Computed values

r2SCAN ΔSCF predicts that a Zn atom (neighbours O at 1.85, 1.88, 2.08 and 2.09 Å; nearest metal In at 3.10 Å; 2.75 Å from the defect) at interstitial H (charge +1; as a hydroxyl; nearest metals In at 2.4 Å, In at 2.6 Å, Zn at 2.8 Å, Zn at 2.8 Å and Ga at 2.8 Å) in melt-quenched amorphous InGaZnO₄ (quench rate 270 K/ps) (remark: not checked against measurements; a learned potential made the glass; without the cell's charged background, about 0.2 eV higher per unit of positive charge) has a Zn 2p core-level binding energy shift relative to the Zn average in the defect-free film of -0.06 eV.
LAK ΔSCF on r2SCAN geometries predicts that a Zn atom (neighbours O at 1.88, 1.96, 1.97 and 2.02 Å; nearest metal Zn at 2.98 Å; 2.59 Å from the defect) at interstitial H (charge +1; as a hydroxyl; nearest metals Zn at 2.4 Å, In at 2.5 Å, Zn at 2.6 Å, In at 2.7 Å and Ga at 3.0 Å) in amorphous In-Ga-Zn oxide (In:Ga:Zn = 4:2:3) (remark: not checked against measurements; a learned potential made the glass; without the cell's charged background, about 0.2 eV higher per unit of positive charge) has a Zn 2p core-level binding energy shift relative to the Zn average in the defect-free film of 0.46 eV.
HSE06 ΔSCF on r2SCAN geometries gives the metal atom (of those within 4 Å) whose 1s level changes most at interstitial H (charge +1) in amorphous phase of In-Ga-Zn-O with 2:1:2 cation stoichiometry (remark: not checked against measurements; a learned potential made the glass; without the cell's charged background, about 0.2 eV higher per unit of positive charge; some sites aren't minima in HSE06; some sites include a lasting rearrangement of the glass) an average Zn 2p chemical shift at 7 zinc sites from the mean zinc binding energy in the defect-free film of 0.02 eV, a Zn 2p BE shift vs. the defect-free film's Zn mean (lowest of 7 Zn sites) of -0.44 eV and a Zn 2p core-level binding energy shift relative to the Zn average in the defect-free film (maximum over 7 sites where the atom is Zn) of 0.24 eV.
LAK ΔSCF on r2SCAN geometries gives a random atom in amorphous phase of In-Ga-Zn-O with 1:1:2 cation stoichiometry (without defects) (remark: not checked against measurements; a learned potential made the glass) a Zn 2p XPS binding-energy shift from the element's mean in the defect-free film (12-site average) of -0.09 eV, a lowest of 12 site-resolved zinc 2p binding-energy shifts, with the zinc mean in the defect-free film taken as zero of -0.54 eV, a highest of 12 site-resolved zinc 2p binding-energy shifts, with the zinc mean in the defect-free film taken as zero of 0.44 eV, a 1σ scatter in ΔEB(Zn 2p) over 12 sites of 0.28 eV, an average Zn 2p chemical shift for zinc bonded to 4 O (8 sites, relative to the mean zinc binding energy in the defect-free film) of -0.20 eV and an average Zn 2p chemical shift for zinc bonded to 5 O (4 sites, relative to the mean zinc binding energy in the defect-free film) of 0.12 eV.
LAK ΔSCF on r2SCAN geometries gives a Zn atom (neighbours O at 1.95, 1.97, 2.03 and 2.04 Å; nearest metal Zn at 2.87 Å) in indium zinc oxide (amorphous, 1 In per 3 Zn) (quenched structure 1, no defects) (remark: not checked against measurements; a learned potential made the glass) a Zn 2p core-level binding energy shift relative to the Zn average in the defect-free film of 0.15 eV.
HSE06 ΔSCF on r2SCAN geometries gives a Zn atom (neighbours O at 1.98, 1.99, 2.15 and 2.16 Å; H at 1.74 Å; nearest metal Zn at 2.60 Å; 1.74 Å from the defect) at interstitial H (charge -1; as H on metal; nearest metals Zn at 1.7 Å, Zn at 1.7 Å, Zn at 1.8 Å, In at 2.9 Å and Zn at 3.3 Å) in amorphous phase of In-Ga-Zn-O with 5:1:6 cation stoichiometry (remark: not checked against measurements; a learned potential made the glass; usually not the lowest form at this charge; includes a lasting rearrangement of the glass; without the cell's charged background, about 0.2 eV higher per unit of positive charge) a Zn 2p core-level binding energy shift relative to the Zn average in the defect-free film of 0.17 eV.
r2SCAN ΔSCF predicts that a Zn atom (with a share of the trapped electrons; neighbours O at 2.01, 2.02 and 2.04 Å; nearest metal Zn at 2.55 Å; 1.87 Å from the defect) at an O vacancy (charge 0; the missing O was bonded to 4 Zn; nearest metals Zn at 1.7 Å, Zn at 1.9 Å, Zn at 1.9 Å, Zn at 3.0 Å and In at 3.4 Å) in amorphous phase of In-Ga-Zn-O with 1:1:4 cation stoichiometry (remark: not checked against measurements; a learned potential made the glass) has a Zn 2p core-level binding energy shift relative to the Zn average in the defect-free film of -0.11 eV.
LAK ΔSCF on r2SCAN geometries gives a Zn atom (neighbours O at 1.92, 1.96, 2.00 and 2.16 Å; nearest metal Ga at 2.84 Å) in gallium zinc oxide (amorphous, 1 Ga per 1 Zn) (quenched structure 1, no defects) (remark: not checked against measurements; a learned potential made the glass) a Zn 2p core-level binding energy shift relative to the Zn average in the defect-free film of 0.34 eV.
r2SCAN ΔSCF gives a Zn atom (neighbours O at 1.92, 1.94, 2.04 and 2.13 Å; nearest metal Ga at 3.02 Å) in amorphous phase of In-Ga-Zn-O with 3:2:1 cation stoichiometry (quenched structure 2, no defects) (remark: not checked against measurements; a learned potential made the glass) a Zn 2p core-level binding energy shift relative to the Zn average in the defect-free film of 0.23 eV.
LAK ΔSCF on r2SCAN geometries gives a metal with a share of the trapped electrons at an O vacancy holding one H (charge -1; with two electrons trapped on metals) in amorphous In-Zn oxide (In:Zn = 1:5) (remark: not checked against measurements; a learned potential made the glass; without the cell's charged background, about 0.2 eV higher per unit of positive charge; most sites may ionize in a larger cell; most sites are probably less stable than at charge +1) an average Zn 2p chemical shift at 6 zinc sites from the mean zinc binding energy in the defect-free film of 0.16 eV, a Zn 2p BE shift vs. the defect-free film's Zn mean (lowest of 6 Zn sites) of -0.24 eV and a Zn 2p core-level binding energy shift relative to the Zn average in the defect-free film (maximum over 6 sites where the atom is Zn) of 0.56 eV.